First-principles data

PtNiAgAl₃ (No. 99) was studied in AM05, where its atomic volume equals 14.0 A^3/atom. Within MACE-MPA-0 (machine-learned potential), zinc indate (No. 63) is found to have an atomic volume of 12.1 A^3/atom.